First-principles data

compound; symmetry; case; functional; remark; result
α-cristobalite SiO2(101) with 4.9 single Si-OH groups per nm²; -; "reaction O-GaEt2* + H2O → O-GaEt(OH)* + C2H6 (co-reactant's ligand exchange; following O-H* + GaEt3 → O-GaEt2* + C2H6; the grafted Ga is bonded to one O and one OH of the surface), cell cross-section 1.63 nm² parallel to the surface"; transition-state theory on r²SCAN+rVV10; this method missed its lab check on barriers; "lg(r/s⁻¹) per free surface site, gas → TS, 1 Torr, 200 °C -0.3; lg(r/s⁻¹) per free surface site, gas → TS, 1 Torr, 300 °C 0.0; lg(r/s⁻¹) per free surface site, gas → TS, 1 Torr, 400 °C 0.2; log10 k (s⁻¹) for barrier crossing from the adsorbed state, 100 °C -1.6; log10 k (s⁻¹) for barrier crossing from the adsorbed state, 200 °C 1.2; log10 k (s⁻¹) for barrier crossing from the adsorbed state, 300 °C 3.0"
single gas-phase pair of neutral Zn and Re atoms; -; lowest electronic state located, positive if the negative end points away from Re; scalar-relativistic r²SCAN; -; "electric dipole moment at an internuclear distance of 0.8 Å 4.01 D; electric dipole moment at an internuclear distance of 0.9 Å 3.95 D; electric dipole moment at an internuclear distance of 1 Å 3.68 D; electric dipole moment at an internuclear distance of 1.1 Å 3.62 D; electric dipole moment at an internuclear distance of 1.2 Å 3.13 D; electric dipole moment at an internuclear distance of 1.3 Å 2.67 D"
gaseous nitrosyl fluoride (FNO); -; O atom (bonded to N), free gas-phase molecule; r²SCAN+rVV10; -; d_O-N 1.13 Å
formation of the RhO⁺/I⁻ ion pair in electron collisions with free RhOI molecules; -; -; CCSD(T)//ωB97X-D3(BJ); "not checked against measurements; some of this molecule's thresholds have a large triples correction"; thermochemical reaction threshold ΔE(0 K) 8.02 eV
aqueous cleavage of the Si-O bond of Si(OH)2-O in the ring Si(OH)2O(Si(OH)2O) (a cluster model of strained SiO2) by OH⁻; -; 3 extra explicit H2O, [etchant] = 1 M, associative alternative to the lowest pathway found; PBE0-D3(BJ)/SMD//B3LYP-D4; this method missed its lab check; activation free energy at 25 °C (largest rise from the reactants or any earlier minimum) 41.2 kJ/mol
interstitial hydrogen in amorphous indium gallium zinc oxide (In:Ga:Zn = 3:1:1); -; average over sites; DFT (r2SCAN); "a learned potential made the glass; not checked against measurements"; minimum one-hop energy barrier, proton to another O atom, q = +1 0.60 eV
bare, unpassivated (100) TiN; -; "Cl atom (bonded to Al, and to Ti of the surface; one of 3 alike) of intact adsorbed AlCl3, θ = 0.86 nm⁻²"; r²SCAN ΔSCF on r²SCAN+rVV10 geometries; its lab check passed, but had no case like this; Cl 2p3/2 BE (vs. EF, one-point calibration to experiment) 200.41 eV
formation of the GeH2I⁺/I⁻ ion pair in electron collisions with free GeH2I2 molecules; -; -; ωB97M-V//ωB97X-D3(BJ); not checked against measurements; thermochemical reaction threshold ΔE(0 K) 7.37 eV
sphalerite-structure GaN:(Zn,Ti) with 16.7 at.% Zn and 16.7 at.% Ti relative to all cations; -; fully relaxed, single Ga32Zn8Ti8N48 SQS; r²SCAN+rVV10; -; "effective coordination number of gallium 4.0; mean bond distance of Ga to its bonded neighbours 1.945 Å; effective coordination number of titanium 4.0; mean bond distance of Ti to its bonded neighbours 1.923 Å; effective coordination number of zinc 3.9; mean bond distance of Zn to its bonded neighbours 2.020 Å"
a-In-Zn-O (cation ratio In:Zn = 2:1); -; "O atom (bonded to 2 In and 2 Zn; 3.61 Å from the defect) at interstitial H (charge +1; as a hydroxyl; nearest metals Zn at 2.7 Å, In at 2.7 Å, In at 2.9 Å, Zn at 3.0 Å and In at 3.2 Å)"; LAK on r²SCAN geometries; "such values missed their lab check; a learned potential made the glass"; ¹⁷O quadrupolar coupling constant C_Q -3.16 MHz
Ti(C2H5)I3(ads) → Ti(C2H4)I3(ads) + H(ads) on Al-terminated γ-TiAl(110); -; -; harmonic transition-state theory on optB88-vdW//rev-vdW-DF2; "the same calculation in rev-vdW-DF2 missed its lab check on barriers; further bonds break past the saddle"; "log10 of the rate constant of the forward reaction in s⁻¹ at 200 °C 4.2; log10 of the rate constant of the forward reaction in s⁻¹ at 300 °C 5.7; log10 of the rate constant of the forward reaction in s⁻¹ at 400 °C 6.8; log10 of the site-normalized backward rate constant in s⁻¹ at unit coverages, 300 °C 5.5"
PdTeI; #131; at the r2SCAN equilibrium geometry; r²SCAN + SOC + Boltzmann transport with a constant relaxation time; "the same calculation in r2SCAN missed its lab check on Hall coefficients for a constant mean free path; without dispersion, so weakly bound layers or chains may lie too far apart; so anisotropic that a polycrystal's value can lie far from the mean; numerically unsure, as it hardly conducts in one direction"; "ordinary Hall coefficient R0 at 295 K in a weak field parallel to a (negative for electron-like carriers) -1.57 ×10⁻¹⁰ m³/C; low-field ordinary Hall coeff. (295 K, B ∥ c, n-type negative) -147 ×10⁻¹⁰ m³/C; ordinary Hall effect (OHE) coefficient averaged over orientations at 295 K (weak field, negative for electrons) -50.0 ×10⁻¹⁰ m³/C"
Ga2O3 in the amorphous state; -; "Ga atom (bonded to 4 O; 2.38 Å from the defect) at an O vacancy holding one H (charge -1; as H on metal; the missing O was bonded to 4 Ga; nearest metals Ga at 1.2 Å, Ga at 1.5 Å, Ga at 3.2 Å, Ga at 3.4 Å and Ga at 3.4 Å)"; DFT (r2SCAN); "such values missed their lab check; a learned potential made the glass; metals trap two of the electrons, and in HSE06 such forms are almost never as stable as charge +1"; "quadrupole interaction constant C_Q of the ⁷¹Ga nucleus 18.5 MHz; asymmetry parameter of the nuclear quadrupole interaction 0.89"
an O vacancy near the interface of amorphous Al2O3 on amorphous InGaZn4O7; -; 1.9 Å into the amorphous Al2O3 from interface 1, total charge +2, reaction: H in the O vacancy + H on a nearby anion → the vacancy + H2; HISS; "one path at one site in one model; not checked against measurements"; barrier height for the reverse reaction 0.64 eV
a-In-Ga-O (cation ratio In:Ga = 1:2); -; "O atom (neighbours Ga at 1.98 Å (which has 5 O), In at 2.19 Å (5 O), Ga at 2.20 Å (6 O), In at 2.32 Å (4 O); 2.22 Å from the defect) at an O vacancy (charge +1; the missing O was bonded to 2 In and 1 Ga; nearest metals Ga at 1.9 Å, In at 2.1 Å, In at 2.4 Å, Ga at 3.0 Å and Ga at 3.4 Å)"; LAK on r²SCAN geometries; "not checked against measurements; a learned potential made the glass; this form is never the stable one in HSE06"; "isotropic ¹⁷O hyperfine constant a_iso -49.5 MHz; ¹⁷O HFC tensor principal value of least magnitude -38.4 MHz; principal ¹⁷O HFCC (middle in magnitude) -38.9 MHz; ¹⁷O hyperfine tensor eigenvalue of greatest magnitude -71.2 MHz"
SiCO glass without hydrogen (carbon content 9 at.%, represented by Si42C10O64); -; one HF molecule, min.-energy site, 1 cell, d(center–nearest atom) = 2.59 Å in pristine glass, min. contact d(H···O) = 1.71 Å; r²SCAN+rVV10; "not checked against measurements; the glass is a bond-switching model; for the intact gas, which may also react with the glass"; "E_sol (vs. free gas, < 0 if bound) -0.55 eV; change in zero-point energy on dissolution 0.07 eV"